crystal & space group & case & functional & remark & result \\
\hline
NaBiS₂ & R3̄m, no. 166 & neutral sulfur-on-bismuth antisite defect, 28-atom cell & DFT (LDA) & - & net spin moment of the cell 0.988 μB; largest spin moment on one atom 0.375 μB \\
SnGeSi(100) & Ima2, no. 46 & 8.2 Å film, hydrogen-capped & RPBE & - & computed band gap 1.0 eV \\
TiO₂ & Pnma, no. 62 & vanadium-on-titanium substitution, 1 in 8 & DFT (PBE) & - & net spin moment of the cell 0.999 μB; largest spin moment on one atom 0.855 μB \\
TaNb₂MoAs₈ & Cm, no. 8 & - & DFT (PBE) & doubtful: it includes the strain energy of another functional's geometry & energy of formation -0.4 eV/atom \\
LaSi₂NbO₈ & I4̄m2, no. 119 & - & DFT (PBEsol) & doubtful & mean electron mass 4.86 m_e \\
SnGe₂Te₃ & Cm, no. 8 & - & PET-OMAD-S (machine-learned potential) & - & energy of formation -0.2 eV/atom \\
Mg₃H₂Cl₄(100) & I4/mmm, no. 139 & 7.3 Å film & DFT (PBEsol) & - & distance between the film's outermost nuclei 7.527 Å; shortest distance between two atoms 1.810 Å \\
Nb₂CN & P6̄m2, no. 187 & - & DFT (PBEsol) & - & density of states within about 0.2 eV of the Fermi level 0.501 states/eV per atom; mean Fermi velocity 3.667 10⁵ m/s \\
TlAlPAs(010) & Pm, no. 6 & 14.6 Å film & DFT (LDA) & doubtful: it includes the strain energy of another functional's geometry & surface energy 0.6 J/m2 \\
SnGeO₄(010) & P2₁/c, no. 14 & 9.8 Å film & DFT (PBEsol) & - & surface energy 1.4 J/m2 \\
Cu₃In₂AlO₆ & C2/m, no. 12 & - & B3LYP+D3(BJ) & - & computed widest gap near the Fermi level 2.458 eV; computed gap between filled and empty levels 2.458 eV \\
Si₃GeSn₂ & Imm2, no. 44 & - & DFT (PBEsol) & - & elastic Debye temperature 350.1 K \\
PAsO₄ & Pnma, no. 62 & silicon-on-phosphorus substitution, 1 in 8 & r2SCAN+D3(BJ) & - & lattice constant a 8.374 Å; lattice constant b 5.072 Å; lattice constant c 7.153 Å; mean distance from the doped site to its 4 nearest neighbours 1.625 Å; change in volume per atom 1.223 % \\
GeSi3O8 & Cmmm & neutral Si vacancy (site 1 of 2), 24-atom cell & DFT (PBEsol) & - & mean outward shift of the defect site's first shell of neighbours 0.115 Å; largest shift of a host atom 0.161 Å \\
RhCo₂(010) & Immm, no. 71 & 7.2 Å film & DFT (LDA) & - & net moment 1.4 μB/atom \\
InGa3Al2N6 & P3m1 & neutral Al-on-Ga antisite (site 1 of 3), 36-atom cell, from the pure elements & DFT (PBE) & - & defect formation energy -1.8 eV \\